Computed values

Q: What does r2SCAN+rVV10 give for monoclinic IrPtBi6 (space group C2/m)?
A: The electronic density of states at the Fermi level N(E_F) is 0.57 per eV per atom.

Task: estimate the r2SCAN result for cubic MnFe3S4 (space group P-43m).
Answer: mean atomic volume 19.9 Å³ per atom

Task: estimate the r2SCAN result for monoclinic PdAu2Ga4 (space group C2/m).
Answer: CIELAB lightness L* 85, CIE a* 3, b* coordinate in CIELAB colour space 3 and metric chroma C*_ab 4

Task: estimate the r2SCAN result for tetragonal Mn3GeN (space group I4/mcm).
Answer: average imaginary part of the interband relative permittivity (800–2500 nm) 30

Q: What does r2SCAN give for Pd4Cu3Au (space group Pmma)?
A: The ρλ product along the least favorable axis is 15.7 ×10⁻¹⁶ Ω m².

Q: What does r2SCAN+U+rVV10 give for Cu2NiBr8 (space group P-1)?
A: The mean atomic volume is 26.6 Å³ per atom.

Task: estimate the r2SCAN result for Ba2BiSbO6 (space group Pn-3).
Answer: Sb 5s orbital occupancy per atom 0.7, occupied Sb 5s band centre relative to the VBM -8.41 eV, Sb 5p orbital occupancy per atom 1.1, occupied Sb 5p band centre relative to the VBM -5.12 eV, O 2p orbital occupancy per atom 5.2 and occupied O 2p band centre relative to the VBM -2.82 eV

Q: What does r2SCAN give for orthorhombic K2B2Se3O10 (space group Pnma)?
A: The electron effective mass along the c axis is 1.7 m₀ and the a-axis electron effective mass is 1.8 m₀.

Q: What does r2SCAN+rVV10 give for monoclinic Ga2AlTe3 (space group C2/m)?
A: The B_0 is 23 GPa.

Task: estimate the r2SCAN result for monoclinic Pd8SiAs2 (space group C2/m).
Answer: imaginary part of the dielectric constant due to interband transitions at 0.5 eV 46, imaginary part of the dielectric constant due to interband transitions at 0.75 eV 33, imaginary part of the dielectric constant due to interband transitions at 1 eV 34, imaginary part of the dielectric constant due to interband transitions at 1.25 eV 29, imaginary part of the dielectric constant due to interband transitions at 1.5 eV 24 and imaginary part of the dielectric constant due to interband transitions at 2 eV 19

Q: What does r2SCAN give for monoclinic LaCu2As2O4Se2 (space group C2/m)?
A: The Se 4p projected DOS at the Fermi level (states/eV per Se atom) is 0.70.

Q: What does r2SCAN give for hexagonal Ta2ZnAl3 (space group P6_3/mmc)?
A: The absorption cross section per particle volume (C_abs/V) for a small sphere immersed in water, 400 to 700 nm is 11 μm²/μm³ and the absorption cross section per particle volume (C_abs/V) for a small sphere immersed in water, 700 to 1350 nm is 5.5 μm²/μm³.

Q: What does r2SCAN give for tetragonal ScNi2Cu4 (space group I4/mmm)?
A: The imaginary part of the dielectric constant due to interband transitions at 0.5 eV is 108, the imaginary part of the dielectric constant due to interband transitions at 0.75 eV is 84, the imaginary part of the dielectric constant due to interband transitions at 1 eV is 49, the imaginary part of the dielectric constant due to interband transitions at 1.25 eV is 28, the imaginary part of the dielectric constant due to interband transitions at 1.5 eV is 19 and the imaginary part of the dielectric constant due to interband transitions at 2 eV is 18.

Task: estimate the r2SCAN result for rhombohedral Sc2CrHfS6 (space group R3).
Answer: spin-orbit-corrected cohesive energy E_coh 5.27 eV/atom

Q: What does r2SCAN+SOC give for C7H6Br2N4Zn (space group P21/c)?
A: The spin splitting ΔE_VB is 0.00 meV, the α (VB spin splitting) is 0.00 eV Å, the spin splitting of the conduction band is 0.00 meV and the spin-splitting coefficient α for conduction electrons is 0.00 eV Å.

Q: What does r2SCAN+U+rVV10 give for orthorhombic Tl2VCl3F (space group Immm) (remark: elastically unstable)?
A: The elastic stiffness constant C44 is 2.2 GPa, the elastic stiffness constant C55 is -4.1 GPa and the elastic stiffness constant C66 is 21.0 GPa.

Task: estimate the r2SCAN result for BaAl2TiO6 (space group C2/c).
Answer: distance to the convex hull 114 meV atom⁻¹, cohesive energy 6.34 eV/atom and mass density 3.97 g/cm³

Q: What does r2SCAN give for orthorhombic Cu6Au5Ga (space group Cmmm)?
A: The calculated band gap with SOC is 0.00 eV.

Task: estimate the r2SCAN result for monoclinic Am4Cm6O19 (space group Cm).
Answer: calculated E_g 0.00 eV

Q: What does HSE06 give for monoclinic NaCdMnCl5 (space group C2/c)?
A: The max abs(m) in Mn atomic spheres is 4.33 μB.

Task: estimate the r2SCAN+U result for triclinic PbIn2CrF8 (space group P-1).
Answer: calculated smallest direct gap 2.07 eV and calculated band gap with SOC 1.89 eV

Q: What does r2SCAN give for tetragonal CaRh4P2 (space group P4_2/mnm)?
A: The spectral width of the hyperbolic regime is 0.00 eV and the average imaginary part of the interband relative permittivity (800–2500 nm) is 36.

Task: estimate the r2SCAN result for Sr3P6O6N8 (space group P-3).
Answer: linear pressure coefficient of E_g 44.2 meV/GPa, calculated volumetric deformation potential of the energy gap -4.10 eV, calculated dE_g^dir/d ln V -4.10 eV and B 92.7 GPa

Task: estimate the r2SCAN result for orthorhombic Pb5ZrTi4O15 (space group Cmm2).
Answer: effective mass of electrons 1.20 m₀

Q: What does r2SCAN give for tetragonal ScFeRu4Ga2 (space group P4/mmm)?
A: The formation energy per atom is -0.38 eV/atom.

Task: estimate the r2SCAN result for ThCr2Si2-type BaNi2As2.
Answer: modulus of rigidity (G) 28.6 GPa, modulus of elasticity 75.6 GPa, Poisson's ratio σ 0.32, mass density 6.68 g/cm³, B 69.8 GPa and universal elastic anisotropy (A_U) 1.1

Task: estimate the GW (G0W0 from r2SCAN) result for orthorhombic BiGaSe3 (space group Ama2).
Answer: calculated smallest direct gap 2.25 eV, quasiparticle weight at the valence band maximum 0.76, quasiparticle renormalization factor Z at the CBM 0.78, calculated band gap with SOC 1.84 eV and calculated E_g^dir (with SOC) 1.92 eV

Q: What does r2SCAN give for monoclinic YScNi (space group P2_1/m)?
A: The mean atomic volume is 21.2 Å³ per atom.

Q: What does r2SCAN+U give for monoclinic Na2Co2TeO6 (space group C2/m)?
A: The Curie–Weiss temperature is 13 K.

Q: What does r2SCAN+rVV10 give for monoclinic Na2USb2S6 (space group C2/m)?
A: The distance to the convex hull is 52 meV atom⁻¹, the cohesive energy is 3.97 eV/atom, the mass density is 4.40 g/cm³ and the spin-orbit-corrected formation energy per atom is -1.023 eV/atom.

Task: estimate the r2SCAN result for orthorhombic CaCu2In4 (space group Pnma).
Answer: mean net atomic charge of Ca from Bader analysis 1.35 e, mean net atomic charge of Cu from Bader analysis -0.53 e and mean net atomic charge of In from Bader analysis -0.07 e

Q: What does r2SCAN give for tetragonal Hf2ZrSi2 (space group P4/mbm)?
A: The ρλ product along the least favorable axis is 15.6 ×10⁻¹⁶ Ω m².